DFT results

Sc3InAl3N7 [Cm], neutral O_{i} center, 42-atom host supercell, chemical potentials taken from the elemental phases; SevenNet-l3i5+D3(BJ) (machine-learned potential); E_f 0.1 eV
La3Te4 [I-43d], neutral Te vacancy, 28-atom cell, Te-rich; r2SCAN; E_f 3.5 eV
In2Al3As4Sb [I-4m2], neutral Li interstitial, 30-atom cell, from the pure elements; HSE06 (remark: doubtful: it includes the strain energy of another functional's geometry); E_f 0.5 eV
Ga7AlN6P2 [Cm], neutral Al-on-Ga antisite (site 6 of 7), 32-atom cell, from the pure elements; PBEsol; E_f -1.0 eV
Hf2V3Fe [R-3m], neutral Hf_{Fe} center, 24-atom host supercell, chemical potentials taken from the elemental phases; PET-OMat-S (machine-learned potential); E_f 2.0 eV
CuAu2Te4 [C2/m], neutral V_{Cu} center, 28-atom host supercell, chemical potentials taken from the elemental phases; BEEF-vdW (remark: doubtful: it includes the strain energy of another functional's geometry); E_f -0.7 eV
La8AsSe4S3 [R-3m], neutral V_{S} center, 32-atom host supercell, chemical potentials taken from the elemental phases; r2SCAN; E_f 5.5 eV
UAsS [P4/nmm], neutral H_{i} center, 24-atom host supercell, chemical potentials taken from the elemental phases; PBEsol; E_f 0.7 eV